Relaxed structures from a DFT study of interstitial H in amorphous In2O3 (in cells of 150 atoms)

They can include metastable forms and reference structures, such as a clean host or a free molecule. Learned potentials proposed many of the starting structures, and made any amorphous part.

A periodic cell (HIn60O90, charge +1), relaxed in r2SCAN:
151
Lattice="12.4862 0 0 0 12.4862 0 0 0 12.4862" pbc="T T T"
O 8.102 3.704 0.255
O 0.448 0.868 0.403
O 3.701 2.972 0.51
In 5.905 3.499 0.451
In 2.618 1.084 0.556
In 12.194 2.958 0.563
O 4.449 8.179 0.637
O 2.328 10.658 0.672
O 4.519 0.095 0.776
In 2.405 7.616 0.808
In 8.047 8.997 0.831
In 4.46 10.414 0.91
O 12.169 5.238 1.045
O 8.521 0.825 1.096
In 8.159 5.744 1.083
O 6.587 10.652 1.171
O 11.69 10.749 1.216
In 9.963 11.835 1.191
O 9.616 7.527 1.367
In 6.424 0.517 1.503
In 2.632 4.547 1.509
H 1.491 9.618 1.548
O 0.945 8.763 1.742
O 6.043 5.205 1.795
In 8.887 2.782 2.018
O 1.155 3.253 2.145
In 0.496 12.084 2.196
O 6.576 2.523 2.258
In 5.222 7.047 2.252
O 8.944 10.368 2.346
O 11.002 2.811 2.352
O 2.991 6.419 2.422
O 2.328 0.622 2.622
O 9.225 4.936 2.653
O 7.021 8.169 2.741
O 10.969 0.116 3.072
In 12.078 4.672 3.058
O 4.414 10.224 3.057
O 3.605 3.899 3.259
In 10.089 7.345 3.36
In 6.855 10.385 3.354
O 6.082 12.428 3.515
In 5.57 3.707 3.685
O 12.036 6.69 3.804
In 0.506 8.679 3.812
O 0.903 10.777 3.768
In 3.913 12.151 3.807
In 2.115 2.513 3.961
O 8.878 2.272 4.144
In 10.122 10.974 4.096
O 4.791 7.151 4.295
O 10.946 9.067 4.296
In 11.019 1.938 4.408
O 1.231 4.509 4.53
O 6.806 5.104 4.606
In 2.963 5.869 4.59
In 8.865 4.493 4.695
In 6.868 7.338 4.837
O 2.201 8.058 4.767
O 3.536 1.319 4.946
O 10.993 4.163 4.891
O 8.921 6.695 4.901
In 4.062 9.102 4.854
O 8.254 11.43 4.904
O 0.556 1.388 4.955
In 7.379 0.93 5.057
O 6.237 9.417 5.159
O 6.096 2.562 5.35
O 3.295 11.015 5.623
In 1.066 11.626 5.612
O 4.171 4.579 5.811
O 11.1 11.357 5.936
In 12.387 5.416 6.051
O 8.88 8.897 6.535
In 10.941 9.164 6.52
In 6.199 4.563 6.627
O 1.915 6.151 6.563
O 0.556 9.718 6.588
O 6.156 12.352 6.598
In 4.63 1.611 6.685
O 10.967 1.883 6.679
In 7.397 10.373 6.702
O 8.503 4.575 6.817
O 8.484 1.339 6.916
O 6.748 6.807 6.901
O 11.197 6.971 6.951
In 1.891 8.174 7.032
O 3.92 8.601 6.975
In 0.546 2.003 7.104
In 8.932 6.783 7.095
In 10.103 0.02 7.32
O 2.765 2.448 7.446
O 0.451 4.041 7.529
In 2.934 4.568 7.539
O 1.185 12.475 7.488
In 4.1 10.809 7.633
In 9.475 3.022 7.812
O 6.093 2.631 7.958
In 5.208 7.472 8.233
O 5.925 9.873 8.207
O 4.951 5.246 8.304
O 8.542 11.348 8.282
In 7.088 0.702 8.379
O 4.343 0.226 8.517
In 0.385 10.773 8.616
O 11.093 9.539 8.655
O 0.905 7.95 8.809
O 2.469 10.384 8.891
O 9.374 7.261 9.04
O 11.118 12.16 9.094
In 2.583 1.204 9.17
O 10.585 4.006 9.235
In 11.414 7.461 9.232
O 0.556 1.827 9.398
O 2.222 4.845 9.483
O 8.474 2.026 9.637
In 5.857 3.839 9.628
In 0.158 3.99 9.702
O 7.655 4.817 9.888
O 3.808 7.458 9.882
In 9.749 10.54 9.921
O 6.383 7.833 9.969
O 4.226 2.442 10.152
In 6.48 10.011 10.217
In 1.866 6.821 10.251
O 6.834 12.188 10.252
O 12.311 6.003 10.534
In 8.103 6.804 10.526
O 0.435 11.135 10.755
In 11.896 0.646 10.853
In 9.274 3.806 10.861
In 4.953 0.434 10.976
In 2.572 10.534 10.962
O 2.827 0.265 11.059
In 3.106 3.928 11.139
O 8.303 9.581 11.188
O 4.711 10.578 11.212
O 11.073 8.405 11.318
In 8.347 0.912 11.383
O 5.17 4.812 11.41
In 5.069 6.939 11.441
O 9.956 11.989 11.538
O 1.109 3.385 11.565
O 1.66 8.534 11.561
O 10.657 2.299 11.694
O 9.466 5.74 11.768
O 6.397 1.632 12.003
O 2.734 5.849 12.204
In 12.44 9.661 12.174
In 11.222 6.601 12.363
O 7.08 7.199 12.465

A periodic cell (HIn60O90, charge +1), relaxed in HSE06:
151
Lattice="12.4862 0 0 0 12.4862 0 0 0 12.4862" pbc="T T T"
O 8.106 3.684 0.25
O 0.476 0.878 0.42
In 5.915 3.498 0.442
O 3.701 2.961 0.511
In 2.634 1.059 0.569
In 12.212 2.964 0.571
O 4.461 8.152 0.636
O 2.385 10.643 0.647
O 4.537 0.085 0.789
In 2.422 7.602 0.798
In 8.029 8.982 0.827
In 4.483 10.403 0.916
O 12.091 5.186 1.026
O 8.519 0.812 1.105
In 8.16 5.731 1.066
O 6.592 10.632 1.194
O 11.712 10.781 1.189
In 9.952 11.812 1.191
O 9.564 7.508 1.376
In 6.426 0.529 1.528
In 2.674 4.534 1.531
H 1.562 9.645 1.511
O 1.01 8.8 1.728
O 6.037 5.211 1.775
In 8.898 2.774 2.019
O 1.165 3.286 2.153
In 0.461 12.12 2.224
O 6.57 2.531 2.252
In 5.216 7.036 2.26
O 8.956 10.347 2.345
O 11.013 2.809 2.367
O 3 6.412 2.425
O 2.322 0.609 2.625
O 9.162 4.883 2.641
O 6.99 8.171 2.744
In 12.081 4.696 3.05
O 10.95 0.11 3.078
O 4.404 10.235 3.071
O 3.618 3.879 3.277
In 10.076 7.405 3.353
In 6.849 10.383 3.361
O 6.08 12.428 3.521
In 5.582 3.699 3.683
O 12.019 6.74 3.671
In 0.506 8.688 3.772
O 0.87 10.792 3.777
In 3.911 12.152 3.816
In 2.111 2.517 3.96
In 10.111 10.982 4.11
O 8.881 2.276 4.152
O 4.775 7.166 4.295
O 10.955 9.088 4.308
In 11.018 1.969 4.407
O 1.221 4.548 4.519
O 6.793 5.102 4.611
In 2.955 5.881 4.597
In 8.861 4.515 4.683
In 6.847 7.338 4.836
O 2.18 8.078 4.772
O 3.524 1.311 4.948
O 0.546 1.431 4.944
O 10.991 4.208 4.878
O 8.902 6.721 4.871
In 4.057 9.106 4.864
O 8.241 11.43 4.892
In 7.386 0.938 5.071
O 6.24 9.418 5.162
O 6.084 2.557 5.349
O 3.295 11.005 5.632
In 1.064 11.593 5.621
O 4.162 4.613 5.819
O 11.068 11.349 5.956
In 12.39 5.395 6.075
In 10.943 9.178 6.537
In 6.191 4.563 6.617
O 1.906 6.146 6.564
O 8.888 8.912 6.565
O 0.547 9.723 6.627
O 6.193 12.375 6.607
In 4.623 1.6 6.683
O 10.975 1.893 6.676
In 7.395 10.386 6.703
O 8.513 4.585 6.8
O 8.504 1.357 6.93
O 6.75 6.812 6.894
O 11.203 6.978 6.919
In 1.873 8.166 7.023
O 3.903 8.59 6.99
In 0.554 1.993 7.103
In 8.936 6.801 7.07
In 10.116 0.04 7.334
O 2.767 2.463 7.448
O 0.443 4.024 7.536
In 2.939 4.574 7.541
O 1.143 12.466 7.459
In 4.071 10.795 7.648
In 9.484 3.04 7.8
O 6.082 2.635 7.958
In 5.206 7.463 8.231
O 5.913 9.897 8.201
O 4.964 5.248 8.291
O 8.549 11.364 8.277
In 7.103 0.727 8.377
O 4.293 0.232 8.452
In 0.38 10.794 8.635
O 11.094 9.544 8.688
O 0.911 7.909 8.799
O 2.455 10.394 8.914
O 9.399 7.196 9.027
O 11.118 12.17 9.108
In 2.609 1.241 9.188
O 10.59 3.958 9.248
In 11.421 7.47 9.239
O 0.581 1.807 9.397
O 2.234 4.838 9.484
In 5.837 3.845 9.619
O 8.482 2.008 9.658
In 0.162 3.978 9.7
O 7.645 4.778 9.902
O 3.825 7.418 9.897
O 6.401 7.83 9.946
In 9.738 10.575 9.915
O 4.234 2.445 10.168
In 6.481 10.017 10.201
O 6.807 12.207 10.229
In 1.872 6.812 10.25
O 12.313 5.991 10.51
In 8.1 6.757 10.49
O 0.438 11.14 10.77
In 11.905 0.656 10.865
In 9.277 3.775 10.865
In 4.962 0.43 11.011
In 2.585 10.541 10.971
O 2.856 0.27 11.062
In 3.095 3.926 11.153
O 8.292 9.627 11.184
O 4.729 10.572 11.216
In 8.325 0.893 11.39
O 5.161 4.81 11.412
In 5.103 6.938 11.437
O 11.108 8.373 11.353
O 1.105 3.375 11.546
O 9.94 11.998 11.545
O 1.67 8.523 11.559
O 10.695 2.298 11.701
O 9.454 5.721 11.751
O 6.398 1.617 12.027
O 2.693 5.82 12.229
In 12.457 9.654 12.176
In 11.217 6.558 12.332
O 7.096 7.188 12.433
